Simulation summary

[HSE06] vacant tungsten site in free-standing monolayer WS2 (2H polytype) with both in-plane lattice constants expanded by 2% (remark: the spin is unsure; such sites, shapes and spins missed their lab check): net spin moment (charge -2) = 2 μB
[HSE06] O-vacancy defect with NH added, near the a-HfO2/a-InGa3Zn2O8 heterointerface, 0.2 Å into the amorphous HfO2 from interface 1 (remark: one site in one model; the passivant doesn't stay bonded at the defect): net spin moment (charge state +4) = 2 μB, largest Hirshfeld spin of one atom, on N (charge state +4) = 1.04 μB
[HSE06] O-deficient site (V_O) with added H close to the a-HfO2/a-In3GaZn2O8 interface, 0.1 Å into the amorphous HfO2 from interface 1 (remark: one site in one model; the passivant doesn't stay bonded at the defect): net spin moment (charge state +1) = 0.00 μB, length of the H atom's shortest bond, to O (charge state +1) = 0.964 Å, intrinsic atomic orbital (IAO) charge of the H atom (charge state +1) = 0.35 e
[HSE06] Si substituting for C close to the interface between SiO2 and 4H-SiC(1-100), 0.2 Å into the amorphous SiO2 from interface 1, at a site bonded to 1 O + 3 Si (remark: one site in one model): net spin moment (charge state -2) = 0.00 μB, length of the Si atom's shortest bond, to O (charge state -2) = 1.747 Å, intrinsic atomic orbital (IAO) charge of the Si atom (charge state -2) = 0.06 e
[HSE06] Co on Mo's site beside a vacancy of S in free-standing monolayer 2H-MoS2 (remark: may be a broken-symmetry spin state; such sites, shapes and spins missed their lab check): net spin moment (charge +1) = 0.0 μB
[HSE06] oxygen vacancy near the a-HfO2/a-InGaZn4O7 interface, 4.0 Å into the amorphous InGaZn4O7 from interface 2, at a site bonded to 1 Ga + 2 Zn (remark: one site in one model): net spin moment (charge state +1) = 1 μB, shortest distance across the vacancy, Ga-Zn (charge state +1) = 3.49 Å, largest Hirshfeld spin of one atom, on Ga (charge state +1) = 0.47 μB
[HSE06] a Ga vacancy with added 2 H near the interface of amorphous SiO2 on amorphous InGaZnO4 (model 2), 2.4 Å into the amorphous InGaZnO4 from interface 1 (remark: one site in one model): net spin moment (charge state -1) = 0.00 μB
[HSE06] O vacancy in the interfacial region of orthorhombic Hf0.5Zr0.5O2(100) on amorphous SiO2, 4.4 Å into the amorphous SiO2 from interface 1, at a site bonded to 2 Si (remark: one site in one model): net spin moment (charge state 0) = 0.00 μB, shortest distance across the vacancy, Si-Si (charge state 0) = 5.86 Å
[HSE06] Se vacancy filled by CN in a freestanding 2H-MoSe2 monolayer (remark: such sites, shapes and spins missed their lab check): net spin moment (charge +1) = 0.0 μB, net spin moment (charge 0) = 1 μB, net spin moment (charge -1) = 2 μB
[HSE06] near-interface oxygen vacancy in the a-HfO2/a-In2O3 stack with 2 La substituted for 2 Hf next to the vacancy, 0.0 Å into the amorphous HfO2 from interface 1 (remark: one site in one model; the defect moves or rebonds away from this site): net spin moment (charge state 0) = 0.00 μB
[HSE06+D3(BJ)] an O vacancy near the interface of amorphous HfO2 on monolayer WS2, 6.1 Å into the amorphous HfO2 from interface 1, at a site bonded to 3 Hf (remark: one site in one model): net spin moment (charge state 0) = 0.00 μB, shortest distance across the vacancy, Hf-Hf (charge state 0) = 3.60 Å
[HSE06] Mn_Hf in free-standing monolayer 1T-HfS2 (remark: such sites, shapes and spins missed their lab check): net spin moment (charge -2) = 5 μB, distance from the Mn atom to its nearest neighbour, S (charge -2) = 2.62 Å, Bader charge of the Mn atom (charge -2) = 1.29 e
[HSE06] W-for-In substitution with H introduced near the bixbyite In2O3(001)/amorphous Al2O3 heterointerface, 3.7 Å into the bixbyite In2O3 from interface 1 (remark: one site in one model): net spin moment (charge state +1) = 1 μB, largest Hirshfeld spin of one atom, on W (charge state +1) = 0.80 μB
[HSE06] Ti atom occupying the N lattice site of a freestanding h-BN single layer (remark: the same atoms are lower as another defect; such sites, shapes and spins missed their lab check): net spin moment (charge +2) = 3 μB, distance from the Ti atom to its nearest neighbour, B (charge +2) = 2.22 Å, Bader charge of the Ti atom (charge +2) = 1.14 e, distance from the Ti atom to its nearest neighbour, B (charge +1) = 2.04 Å, Bader charge of the Ti atom (charge +1) = 1.07 e, net spin moment (charge 0) = 1 μB
[HSE06] interstitial H near the interface of Si3N4 on Si(001), 0.5 Å into the Si from interface 1, bonded to 1 N at charge +1, bonded to 1 Si at charge -1 (remark: one site in one model; its depth differs with its charge): net spin moment (charge state +1) = 0.00 μB, length of the H atom's shortest bond, to N (charge state +1) = 1.021 Å, intrinsic atomic orbital (IAO) charge of the H atom (charge state +1) = 0.33 e
[HSE06] an adatom of In on free-standing monolayer 1T-SnS2 (remark: such sites, shapes and spins missed their lab check): net spin moment (charge +2) = 1 μB, distance from the In atom to its nearest neighbour, S (charge +2) = 2.60 Å, height of the In atom above the sheet's outer atomic plane (charge +2) = 1.64 Å, Bader charge of the In atom (charge +2) = 1.08 e, net spin moment (charge +1) = 0.0 μB, distance from the In atom to its nearest neighbour, S (charge +1) = 3.03 Å
[HSE06] H at an interstitial site near the interface between HfO2/SiO2 and strained Si0.75Ge0.25(001) (in-plane lattice parameter of Si), 0.5 Å into the Si0.75Ge0.25 from interface 4, the lower (001) face of Si0.75Ge0.25 against SiO2, bonded to 1 Si at charge +1, bonded to 1 Si at charge -1 (remark: one site in one model): net spin moment (charge state -1) = 0.00 μB, length of the H atom's shortest bond, to Si (charge state -1) = 1.547 Å, intrinsic atomic orbital (IAO) charge of the H atom (charge state -1) = -0.23 e
[HSE06] Se_Sn in free-standing monolayer 1T-SnSe2 (remark: such sites, shapes and spins missed their lab check): net spin moment (charge +2) = 0.0 μB, net spin moment (charge +1) = 1 μB, net spin moment (charge 0) = 0.0 μB, net spin moment (charge -1) = 1 μB
[HSE06-D3(BJ) on r²SCAN+rVV10 geometries] single sulfur atom on an unsupported h-BN monolayer missing one nitrogen atom, the relaxed defect's two sides differ, and one is called the upper, at the transition state for passing through: net spin moment = 1 μB, theoretical gap between the filled and empty levels at Γ (in a periodic sheet of 71 atoms) = 2.08 eV
[HSE06] substitutional Nb on the W site in freestanding 2H-WSe2 monolayer (remark: such sites, shapes and spins missed their lab check): net spin moment (charge +1) = 0.0 μB, distance from the Nb atom to its nearest neighbour, Se (charge +1) = 2.55 Å, Bader charge of the Nb atom (charge +1) = 1.50 e, net spin moment (charge 0) = 1 μB, distance from the Nb atom to its nearest neighbour, Se (charge 0) = 2.55 Å, Bader charge of the Nb atom (charge 0) = 1.50 e
[HSE06] oxygen adatom on free-standing single-layer phosphorene (remark: such sites, shapes and spins missed their lab check): net spin moment (charge 0) = 0.0 μB, distance from the O atom to its nearest neighbour, P (charge 0) = 1.48 Å, height of the O atom above the sheet's outer atomic plane (charge 0) = 1.06 Å, Bader charge of the O atom (charge 0) = -1.45 e
[HSE06] an O vacancy with 2 N in place of 2 O beside it near the interface of amorphous Al2O3 on amorphous InGaZnO4, 1.2 Å into the amorphous Al2O3 from interface 1 (remark: one site in one model): net spin moment (charge state 0) = 0.00 μB
[HSE06] V_O near the Al2O3/4H-SiC(0001) interface, 1.8 Å into the amorphous Al2O3 from interface 2, the C face, (000-1), of 4H-SiC against Al2O3, at a site bonded to 3 Al (remark: one site in one model): net spin moment (charge state +2) = 0.00 μB, shortest distance across the vacancy, Al-Al (charge state +2) = 3.55 Å
[HSE06] a Si dangling bond (backed by two N and one O) with As in place of the Si near the interface of SiO2 on Si3N4, 0.7 Å into the amorphous Si3N4 from interface 2 (remark: one site in one model): net spin moment (charge state 0) = 0.00 μB, length of the As atom's shortest bond, to O (charge state 0) = 1.798 Å, intrinsic atomic orbital (IAO) charge of the As atom (charge state 0) = 1.13 e